Relaxed structures from a DFT study of interstitial Be at the In core of the 30° Shockley partial in InP (F-43m)

They can include metastable forms and reference structures, such as a clean host or a free molecule. Learned potentials proposed many of the starting structures, and made any amorphous part.

The defect in the dipole's cell (BeIn288P288, charge +2), relaxed in r2SCAN:
577
Lattice="22.3452 -20.4671 0.9988 21.172 20.4671 -0.9253 0 0 16.707" pbc="T T T"
P 13.008 9.793 -0.403
In 27.545 7.227 -0.251
P 27.515 9.778 -0.253
In 15.438 10.63 -0.273
In 29.916 10.629 -0.343
P 17.893 6.391 -0.228
P 25.143 6.376 -0.196
In 20.311 7.23 -0.192
P 20.285 9.785 -0.205
In 22.699 10.631 -0.199
P 15.471 13.198 -0.243
P 22.702 13.187 -0.158
In 17.9 14.041 -0.166
In 25.108 14.037 -0.193
In 25.207 3.824 -0.135
P 17.981 16.601 -0.057
P 25.132 16.592 -0.109
In 15.855 0.443 0.033
In 20.405 17.473 -0.045
P 13.52 -0.481 0.141
In 27.996 -2.982 0.238
In 13.547 -3.036 0.296
P 30.533 -7.223 0.393
P 32.999 -3.741 0.385
In 11.178 -6.571 0.488
In 32.95 -6.329 0.494
P 11.227 -4.055 0.498
P 8.742 -7.296 0.623
In 6.35 -3.009 0.744
In 35.426 -2.914 0.896
P 6.392 -0.445 0.875
In 4.06 0.47 0.996
P 42.947 -0.434 1.101
In 40.555 0.435 1.17
P 35.622 -0.385 1.302
P 4.409 3.004 1.25
In 6.862 3.832 1.31
P 6.923 6.39 1.423
In 35.93 3.908 1.543
P 9.974 -0.64 1.636
P 35.974 6.451 1.571
In 9.36 7.203 1.618
P 11.891 2.921 1.72
P 33.526 3.135 1.695
In 31.154 7.27 1.697
P 31.138 9.816 1.729
In 11.795 10.668 1.667
In 14.301 3.826 1.844
P 14.244 6.384 1.763
P 28.767 6.384 1.824
P 16.656 9.788 1.825
In 26.312 10.631 1.842
P 26.43 2.972 1.95
In 28.824 3.83 1.887
P 21.523 6.381 1.903
In 16.669 7.228 1.852
In 23.933 7.228 1.892
P 23.905 9.783 1.886
In 19.077 10.631 1.884
P 19.097 13.191 1.925
P 26.307 13.185 1.881
In 21.513 14.045 1.941
P 31.284 -0.456 1.973
P 19.18 2.979 1.951
In 21.589 3.826 1.965
P 21.574 16.602 2.039
In 23.985 17.469 2.008
P 24.183 -0.44 2.099
In 12.243 0.409 2.145
In 19.342 0.43 2.127
In 26.579 0.422 2.057
P 16.944 -0.426 2.183
P 19.532 -17.478 2.308
In 21.943 -16.614 2.257
P 22.008 -14.058 2.34
In 24.425 -13.209 2.346
In 21.995 -6.389 2.34
P 21.929 -3.834 2.26
In 17.098 -2.979 2.299
In 24.338 -2.991 2.265
In 33.513 0.676 2.335
In 17.207 -13.181 2.408
P 17.205 -10.631 2.432
P 24.446 -10.65 2.374
In 19.614 -9.788 2.38
In 26.866 -9.809 2.419
P 19.585 -7.233 2.36
P 26.856 -7.248 2.385
P 14.707 -3.847 2.41
P 29.235 -3.84 2.354
In 31.65 -2.959 2.398
In 14.752 -6.403 2.451
In 29.275 -6.401 2.462
In 9.964 -3.105 2.481
P 31.728 -10.684 2.561
In 12.376 -9.817 2.572
P 12.358 -7.27 2.613
P 34.167 -7.218 2.604
In 7.538 -6.442 2.719
In 36.601 -6.405 2.835
P 7.561 -3.89 2.781
In 7.821 0.426 2.808
P 36.67 -3.843 2.943
In 39.117 -3.004 3.032
P 2.974 -0.438 3.103
P 39.37 -0.455 3.246
In 0.589 0.439 3.161
In 36.988 0.387 3.368
P 8.134 2.927 3.382
P 37.104 2.965 3.585
In 10.591 3.722 3.748
P 10.584 6.308 3.728
In 34.777 7.283 3.673
In 32.379 3.998 3.811
P 32.35 6.519 3.801
In 13 7.208 3.834
P 13.008 9.785 3.772
In 29.931 10.651 3.83
In 27.554 7.243 3.911
P 27.527 9.795 3.919
In 15.433 10.63 3.904
P 15.461 13.196 3.931
P 15.525 2.972 3.97
P 30.039 2.974 3.962
In 17.95 3.82 4.026
In 25.21 3.83 4.028
P 17.887 6.378 3.953
P 25.152 6.383 3.976
In 20.307 7.225 3.988
P 20.288 9.783 3.974
In 22.702 10.635 3.979
P 22.717 13.195 4.02
In 17.888 14.036 4.015
In 25.128 14.053 3.985
In 30.117 0.4 4.094
P 22.813 2.974 4.058
P 17.952 16.595 4.121
P 25.192 16.614 4.07
In 20.375 17.463 4.135
P 27.734 -0.45 4.185
P 20.576 -0.436 4.2
In 15.661 0.427 4.236
In 22.963 0.423 4.171
P 23.134 -17.472 4.342
In 25.556 -16.612 4.346
In 20.713 -2.987 4.341
In 18.326 -16.618 4.404
P 25.63 -14.055 4.438
In 20.804 -13.204 4.435
P 23.206 -7.243 4.436
P 18.314 -3.838 4.38
P 25.558 -3.848 4.373
In 27.97 -2.994 4.407
P 13.222 -0.434 4.371
P 18.394 -14.06 4.48
In 28.055 -13.212 4.504
P 20.814 -10.646 4.466
P 28.091 -10.648 4.518
In 16.005 -9.792 4.531
In 23.228 -9.8 4.459
P 15.976 -7.243 4.523
In 18.378 -6.391 4.451
In 25.623 -6.405 4.46
P 32.993 -3.729 4.541
In 13.476 -2.985 4.478
P 13.605 -10.647 4.629
In 30.517 -9.804 4.63
P 30.533 -7.226 4.566
In 11.116 -6.359 4.675
In 32.949 -6.32 4.659
P 11.059 -3.769 4.692
P 8.738 -7.264 4.799
In 6.439 -3.004 4.914
In 35.458 -2.972 5.03
P 6.731 -0.442 5.003
In 4.285 0.426 5.146
In 33.587 0.672 5.138
P 42.896 -0.445 5.295
In 40.52 0.434 5.367
P 4.444 2.98 5.419
P 35.824 -0.469 5.488
In 6.884 3.813 5.468
P 6.932 6.377 5.587
In 35.959 3.912 5.68
P 35.984 6.452 5.746
In 9.364 7.199 5.787
In 11.794 10.662 5.838
P 11.84 2.887 5.927
P 33.569 3.115 5.876
P 14.23 6.362 5.946
In 31.137 7.307 5.902
P 31.132 9.843 5.919
In 14.272 3.795 6.033
In 28.799 3.853 6.012
P 28.755 6.404 5.998
In 16.656 7.218 6.028
P 16.649 9.782 6.003
In 26.314 10.623 6.018
P 19.189 2.977 6.126
P 26.412 2.977 6.123
In 21.599 3.823 6.14
P 21.528 6.377 6.079
In 23.938 7.223 6.066
P 23.906 9.777 6.062
In 19.073 10.627 6.06
P 19.095 13.188 6.101
P 26.303 13.175 6.063
In 21.513 14.045 6.114
P 31.459 -0.369 6.194
In 26.496 0.427 6.232
P 21.573 16.605 6.206
In 23.986 17.479 6.167
P 16.971 -0.434 6.282
P 24.124 -0.448 6.288
In 19.365 0.427 6.268
In 21.933 -16.612 6.435
P 21.912 -3.841 6.445
In 24.316 -2.997 6.438
P 19.521 -17.478 6.48
P 22.004 -14.056 6.518
In 24.419 -13.2 6.523
P 19.579 -7.236 6.545
In 21.988 -6.396 6.52
P 14.71 -3.854 6.538
P 29.248 -3.821 6.517
In 17.101 -2.986 6.457
In 31.657 -2.903 6.539
In 17.216 -13.18 6.579
P 17.205 -10.631 6.616
P 24.445 -10.642 6.551
In 19.613 -9.789 6.56
In 26.867 -9.803 6.597
P 26.861 -7.24 6.56
In 14.76 -6.408 6.609
In 29.281 -6.389 6.627
In 12.102 0.402 6.566
P 31.728 -10.69 6.735
In 12.378 -9.817 6.708
P 12.362 -7.272 6.704
P 34.165 -7.225 6.77
In 7.535 -6.462 6.913
In 9.929 -3.105 6.922
In 36.601 -6.42 7.018
P 7.532 -3.914 7.004
P 36.657 -3.857 7.129
In 39.103 -3.006 7.216
P 2.992 -0.425 7.203
In 7.68 0.444 7.235
In 0.595 0.437 7.299
P 39.356 -0.456 7.462
In 36.998 0.455 7.548
P 8.091 2.964 7.585
P 9.931 -0.631 7.745
P 37.118 3.002 7.751
In 34.771 7.297 7.84
In 10.561 3.743 7.945
In 32.351 3.945 7.942
P 10.575 6.324 7.909
P 13.008 9.792 7.948
P 32.357 6.477 7.972
In 12.997 7.214 8.011
In 29.918 10.627 8.03
In 30.039 0.491 8.129
P 15.554 2.977 8.143
P 29.989 3.031 8.121
P 17.895 6.39 8.127
In 27.546 7.23 8.098
P 20.287 9.784 8.149
P 27.516 9.78 8.102
In 15.436 10.633 8.085
P 15.466 13.202 8.116
P 22.808 2.968 8.243
In 17.966 3.838 8.196
In 25.207 3.823 8.212
P 25.145 6.376 8.159
In 20.313 7.228 8.161
In 22.701 10.629 8.153
P 22.703 13.185 8.196
In 17.896 14.042 8.193
In 25.11 14.035 8.16
P 25.134 16.59 8.246
P 27.707 -0.449 8.321
P 17.963 16.604 8.297
In 20.392 17.474 8.31
P 20.539 -0.43 8.395
In 15.858 0.443 8.388
In 22.942 0.417 8.379
P 23.136 -17.475 8.512
In 25.563 -16.617 8.507
P 25.543 -3.849 8.543
In 20.699 -2.982 8.525
In 27.944 -2.993 8.544
P 13.522 -0.48 8.496
In 18.351 -16.609 8.586
P 25.631 -14.059 8.605
In 20.807 -13.202 8.615
P 20.817 -10.646 8.644
In 23.23 -9.802 8.638
P 23.207 -7.245 8.613
In 18.364 -6.386 8.632
In 25.621 -6.407 8.633
P 18.294 -3.83 8.562
P 18.398 -14.055 8.657
In 28.06 -13.228 8.671
P 28.089 -10.659 8.693
In 15.99 -9.788 8.708
P 15.957 -7.234 8.704
P 30.524 -7.235 8.737
P 32.976 -3.757 8.686
In 13.549 -3.036 8.651
P 13.578 -10.622 8.806
In 30.514 -9.816 8.803
In 11.179 -6.57 8.845
In 32.943 -6.353 8.824
P 11.228 -4.054 8.854
P 8.743 -7.297 8.985
In 6.352 -3.01 9.097
In 35.418 -2.985 9.196
P 6.393 -0.446 9.232
In 4.061 0.469 9.355
P 42.929 -0.433 9.479
P 35.696 -0.433 9.591
In 40.532 0.433 9.564
P 4.409 3.003 9.607
In 6.862 3.833 9.664
In 33.45 0.651 9.8
P 6.923 6.391 9.778
In 35.972 3.9 9.852
P 35.971 6.439 9.911
P 9.976 -0.639 9.989
P 33.544 3.129 10.044
In 9.361 7.203 9.973
In 11.797 10.662 10.018
P 11.892 2.922 10.073
P 14.245 6.386 10.117
In 31.162 7.255 10.095
P 31.141 9.803 10.104
In 14.302 3.826 10.198
In 28.795 3.858 10.22
P 28.761 6.403 10.187
In 16.669 7.229 10.205
In 23.932 7.227 10.246
P 16.656 9.79 10.18
P 23.905 9.781 10.239
In 19.079 10.631 10.237
In 26.311 10.63 10.198
P 26.308 13.183 10.235
P 31.204 -0.438 10.257
P 19.181 2.977 10.306
P 26.419 2.973 10.31
In 21.59 3.825 10.32
P 21.524 6.379 10.257
P 19.098 13.192 10.279
In 21.515 14.044 10.294
In 26.578 0.426 10.439
P 21.572 16.603 10.389
In 23.984 17.469 10.36
P 16.945 -0.427 10.539
P 24.185 -0.439 10.472
In 12.244 0.41 10.499
In 19.343 0.428 10.487
In 21.942 -16.617 10.614
P 21.927 -3.836 10.619
In 24.335 -2.99 10.626
In 31.534 -3.042 10.621
P 19.527 -17.478 10.666
P 22.004 -14.06 10.697
In 24.422 -13.213 10.7
P 24.44 -10.654 10.729
In 19.612 -9.791 10.733
P 26.842 -7.255 10.738
P 19.583 -7.236 10.715
In 21.994 -6.392 10.696
P 29.146 -3.861 10.689
In 17.1 -2.98 10.655
In 17.208 -13.187 10.753
P 17.202 -10.637 10.784
In 26.86 -9.817 10.771
In 14.753 -6.406 10.807
In 29.261 -6.428 10.8
P 14.708 -3.85 10.766
In 9.965 -3.104 10.836
P 31.728 -10.682 10.916
In 12.377 -9.823 10.93
P 34.171 -7.214 10.945
P 12.358 -7.275 10.97
In 7.537 -6.44 11.077
P 7.563 -3.889 11.136
In 36.604 -6.395 11.196
In 7.826 0.428 11.161
P 36.648 -3.814 11.307
In 39.107 -2.993 11.384
P 2.97 -0.438 11.462
In 0.586 0.44 11.524
P 39.249 -0.432 11.624
P 8.136 2.929 11.736
In 36.868 0.47 11.791
P 37.094 3.014 11.945
In 34.78 7.253 12.029
In 10.593 3.724 12.101
P 10.585 6.312 12.083
P 13.009 9.791 12.127
In 32.381 3.859 12.225
P 32.378 6.404 12.168
In 13.002 7.211 12.188
In 29.929 10.652 12.192
In 33.377 -0.989 12.31
P 15.524 2.972 12.323
P 30 3.011 12.315
P 17.887 6.377 12.305
P 25.147 6.384 12.333
In 20.306 7.224 12.341
In 27.547 7.246 12.278
P 20.288 9.782 12.326
P 27.525 9.796 12.277
In 15.435 10.635 12.257
In 22.702 10.635 12.332
P 15.465 13.206 12.286
In 25.128 14.052 12.337
P 22.81 2.972 12.415
In 17.95 3.819 12.379
In 25.204 3.833 12.389
P 22.719 13.194 12.372
In 17.894 14.045 12.367
P 25.194 16.614 12.42
In 22.968 0.422 12.543
In 30.174 0.484 12.49
P 17.95 16.607 12.47
In 20.377 17.468 12.484
P 20.58 -0.438 12.561
P 27.808 -0.436 12.553
In 15.658 0.426 12.59
P 23.134 -17.471 12.699
In 25.557 -16.61 12.701
P 18.315 -3.843 12.736
P 25.57 -3.837 12.734
In 20.715 -2.989 12.701
P 13.22 -0.436 12.724
In 18.339 -16.608 12.763
P 18.388 -14.053 12.835
P 25.63 -14.053 12.793
In 20.802 -13.2 12.79
P 20.814 -10.642 12.821
In 23.23 -9.796 12.815
P 23.212 -7.237 12.792
In 18.375 -6.397 12.806
In 25.63 -6.397 12.82
In 13.475 -2.987 12.832
In 27.979 -2.981 12.791
In 28.056 -13.21 12.859
P 28.09 -10.644 12.873
In 16 -9.806 12.886
P 15.973 -7.255 12.877
P 30.522 -7.216 12.919
P 32.978 -3.716 12.886
P 13.601 -10.675 12.982
In 30.517 -9.804 12.985
In 11.116 -6.361 13.03
In 32.953 -6.379 13.012
P 11.059 -3.771 13.047
P 8.737 -7.264 13.156
In 6.438 -3.001 13.266
P 6.736 -0.44 13.355
In 35.541 -2.979 13.47
In 4.293 0.429 13.496
P 42.86 -0.438 13.645
In 40.477 0.444 13.72
P 4.447 2.983 13.772
In 6.887 3.817 13.821
P 35.543 -0.309 13.92
P 6.935 6.381 13.941
In 35.922 3.874 14.066
P 35.963 6.418 14.111
In 9.366 7.205 14.141
P 33.591 2.868 14.244
In 31.155 7.271 14.248
In 11.798 10.667 14.195
Be 33.633 0.755 14.334
P 11.84 2.888 14.28
P 14.23 6.363 14.299
P 31.137 9.813 14.263
In 14.272 3.796 14.386
In 28.786 3.855 14.408
P 21.525 6.378 14.433
P 28.759 6.402 14.357
In 16.657 7.218 14.38
In 23.933 7.225 14.423
P 16.651 9.782 14.352
P 23.903 9.779 14.416
In 19.074 10.628 14.411
In 26.309 10.624 14.374
P 19.099 13.189 14.449
P 26.301 13.176 14.417
P 31.7 -0.271 14.543
P 19.187 2.977 14.479
P 26.408 2.973 14.481
In 21.596 3.825 14.496
In 21.516 14.046 14.465
In 23.989 17.48 14.516
P 16.967 -0.437 14.635
P 24.162 -0.444 14.646
In 19.359 0.427 14.621
In 26.546 0.424 14.611
P 21.577 16.606 14.553
P 19.516 -17.471 14.841
In 21.932 -16.606 14.79
P 21.924 -3.839 14.803
In 17.099 -2.988 14.81
In 24.332 -2.994 14.807
P 22.004 -14.05 14.872
In 17.199 -13.199 14.94
In 24.421 -13.192 14.877
P 24.453 -10.632 14.905
In 19.607 -9.795 14.915
P 19.579 -7.239 14.899
P 26.882 -7.218 14.917
In 21.99 -6.395 14.877
P 14.709 -3.86 14.891
P 29.295 -3.776 14.885
In 12.101 0.402 14.919
P 17.197 -10.646 14.971
In 26.876 -9.787 14.954
In 14.758 -6.414 14.962
In 29.304 -6.358 14.998
In 31.715 -2.876 14.973
P 31.731 -10.681 15.09
In 12.377 -9.83 15.06
P 12.361 -7.283 15.056
P 34.17 -7.211 15.138
In 7.531 -6.455 15.265
In 9.928 -3.104 15.275
In 36.61 -6.41 15.374
P 7.53 -3.909 15.357
P 36.689 -3.838 15.548
P 2.995 -0.424 15.546
In 39.135 -2.986 15.579
In 0.6 0.441 15.633
In 7.682 0.446 15.588
P 39.282 -0.431 15.805
P 8.092 2.966 15.937
In 36.916 0.498 15.996
P 9.931 -0.631 16.099
P 37.11 3.037 16.142
In 34.764 7.287 16.207
In 10.561 3.744 16.298
In 32.387 3.874 16.284
P 10.576 6.325 16.261
P 32.367 6.424 16.307
In 12.997 7.216 16.365
P 15.553 2.977 16.495
P 30.009 3.004 16.475
In 17.964 3.838 16.549
In 30.177 0.468 16.58
P 22.807 2.969 16.595
P 20.54 -0.43 16.743
P 27.799 -0.438 16.676
In 22.943 0.417 16.722
P 23.139 -17.472 16.861
In 18.346 -16.598 16.948
In 25.565 -16.612 16.858
P 18.294 -3.831 16.914
P 25.582 -3.835 16.903
In 20.698 -2.982 16.877
P 25.634 -14.054 16.957
P 18.398 -14.046 17.016
In 20.808 -13.195 16.969
In 28.063 -13.222 17.024
P 28.094 -10.653 17.046
P 20.822 -10.64 16.997
In 23.235 -9.794 16.992
P 23.219 -7.236 16.967
In 18.363 -6.388 16.984
In 25.634 -6.394 16.993
In 15.987 -9.792 17.064
P 15.956 -7.238 17.057
P 13.576 -10.629 17.159
In 30.518 -9.804 17.159
